Compound  Symmetry  Theory  Result
PrBiCu2O2Se2  P4mm  DFT-r2SCAN  electrons per atom (filled shells, Pr 5d) 1.4; band centre from the valence band top (filled shells, Pr 5d) -4.21 eV; electrons per atom (filled shells, Bi 6s) 1.8; band centre from the valence band top (filled shells, Bi 6s) -10.08 eV; electrons per atom (filled shells, Bi 6p) 1.5; band centre from the valence band top (filled shells, Bi 6p) -5.08 eV
tetragonal Nb4GaGe  P4/mcc, tetragonal  DFT-r2SCAN  electrons per atom (filled shells, Nb 4d) 4.2; band centre from the Fermi level (filled shells, Nb 4d) -2.14 eV; electrons per atom (filled shells, Ga 4s) 1.0; band centre from the Fermi level (filled shells, Ga 4s) -7.36 eV; electrons per atom (filled shells, Ga 4p) 2.3; band centre from the Fermi level (filled shells, Ga 4p) -3.06 eV
orthorhombic Ti2VSn  Ama2, orthorhombic  DFT-r2SCAN  electrons per atom (filled shells, Ti 3d) 3.0; band centre from the Fermi level (filled shells, Ti 3d) -1.39 eV; electrons per atom (filled shells, V 3d) 3.9; band centre from the Fermi level (filled shells, V 3d) -1.56 eV; electrons per atom (filled shells, Sn 5s) 1.3; band centre from the Fermi level (filled shells, Sn 5s) -8.46 eV
orthorhombic Sr2Pd2Bi3  Cmcm, orthorhombic  r²SCAN+rVV10  electrons per atom (filled shells, Pd 4d) 9.5; band centre from the Fermi level (filled shells, Pd 4d) -2.83 eV; electrons per atom (filled shells, Bi 6s) 1.8; band centre from the Fermi level (filled shells, Bi 6s) -11.06 eV; electrons per atom (filled shells, Bi 6p) 3.8; band centre from the Fermi level (filled shells, Bi 6p) -2.61 eV
Fe-langasite Sr3Fe3SbSi2O14  -  r²SCAN+U  electrons per atom (filled shells, Si 3p) 0.9; band centre from the valence band top (filled shells, Si 3p) -3.80 eV; electrons per atom (filled shells, O 2p) 5.2; band centre from the valence band top (filled shells, O 2p) -2.29 eV
monoclinic KThO(AsO4)  C2/c, monoclinic  DFT-r2SCAN  electrons per atom (filled shells, K 3p) 6.0; band centre from the valence band top (filled shells, K 3p) -11.99 eV; electrons per atom (filled shells, Th 6d) 1.4; band centre from the valence band top (filled shells, Th 6d) -3.08 eV; electrons per atom (filled shells, Th 5f) 0.7; band centre from the valence band top (filled shells, Th 5f) -1.77 eV
monoclinic MnCu5Zn8  C2, monoclinic  DFT-r2SCAN  electrons per atom (filled shells, Mn 3d) 5.6; band centre from the Fermi level (filled shells, Mn 3d) -3.41 eV; electrons per atom (filled shells, Cu 3d) 9.8; band centre from the Fermi level (filled shells, Cu 3d) -3.25 eV; electrons per atom (filled shells, Zn 3d) 10; band centre from the Fermi level (filled shells, Zn 3d) -7.66 eV
CuTaO3F  P-1  r²SCAN+U  electrons per atom (filled shells, Cu 3d) 9.1; band centre from the valence band top (filled shells, Cu 3d) -2.99 eV; electrons per atom (filled shells, Ta 5d) 2.3; band centre from the valence band top (filled shells, Ta 5d) -3.65 eV; electrons per atom (filled shells, O 2p) 4.9; band centre from the valence band top (filled shells, O 2p) -2.46 eV
tetragonal Cd2OSe  I-42d, tetragonal  DFT-r2SCAN  electrons per atom (filled shells, Cd 4d) 9.9; band centre from the valence band top (filled shells, Cd 4d) -7.44 eV; electrons per atom (filled shells, O 2p) 5.3; band centre from the valence band top (filled shells, O 2p) -2.54 eV; electrons per atom (filled shells, Se 4p) 5.2; band centre from the valence band top (filled shells, Se 4p) -1.70 eV
triclinic Au8InSb4  P-1, triclinic  DFT-r2SCAN  electrons per atom (filled shells, Sb 5s) 1.8; band centre from the Fermi level (filled shells, Sb 5s) -9.31 eV; electrons per atom (filled shells, Sb 5p) 3.4; band centre from the Fermi level (filled shells, Sb 5p) -3.42 eV
BiAlOsO6  P312  DFT-r2SCAN  electrons per atom (filled shells, Bi 6s) 1.8; band centre from the Fermi level (filled shells, Bi 6s) -9.21 eV; electrons per atom (filled shells, Bi 6p) 1.2; band centre from the Fermi level (filled shells, Bi 6p) -5.15 eV; electrons per atom (filled shells, Al 3p) 0.6; band centre from the Fermi level (filled shells, Al 3p) -5.46 eV
hexagonal K2CeSi3O9  P6_3/m, hexagonal  DFT-r2SCAN  electrons per atom (filled shells, K 3p) 6.0; band centre from the valence band top (filled shells, K 3p) -11.46 eV; electrons per atom (filled shells, Ce 5d) 1.4; band centre from the valence band top (filled shells, Ce 5d) -2.70 eV; electrons per atom (filled shells, Ce 4f) 0.8; band centre from the valence band top (filled shells, Ce 4f) -1.22 eV
orthorhombic Ba2HgS5  Pnma, orthorhombic  r²SCAN+rVV10  electrons per atom (filled shells, Ba 5p) 6.0; band centre from the valence band top (filled shells, Ba 5p) -11.95 eV; electrons per atom (filled shells, Hg 5d) 9.9; band centre from the valence band top (filled shells, Hg 5d) -6.44 eV; electrons per atom (filled shells, S 3p) 4.8; band centre from the valence band top (filled shells, S 3p) -2.32 eV
orthorhombic La5Ir2Pt  Cmcm, orthorhombic  DFT-r2SCAN  electrons per atom (filled shells, La 5d) 2.0; band centre from the Fermi level (filled shells, La 5d) -2.31 eV; electrons per atom (filled shells, La 4f) 0.2; band centre from the Fermi level (filled shells, La 4f) -2.50 eV; electrons per atom (filled shells, Ir 5d) 8.0; band centre from the Fermi level (filled shells, Ir 5d) -2.84 eV
YAm2O6  Immm  DFT-r2SCAN  electrons per atom (filled shells, Y 4d) 1.1; band centre from the Fermi level (filled shells, Y 4d) -3.55 eV; electrons per atom (filled shells, Am 6d) 1.3; band centre from the Fermi level (filled shells, Am 6d) -4.04 eV; electrons per atom (filled shells, Am 5f) 5.9; band centre from the Fermi level (filled shells, Am 5f) -1.54 eV
Hf2TaVGe2  Immm  DFT-r2SCAN  electrons per atom (filled shells, Hf 5d) 3.1; band centre from the Fermi level (filled shells, Hf 5d) -2.17 eV; electrons per atom (filled shells, Ta 5d) 4.1; band centre from the Fermi level (filled shells, Ta 5d) -2.17 eV; electrons per atom (filled shells, V 3d) 4.0; band centre from the Fermi level (filled shells, V 3d) -1.58 eV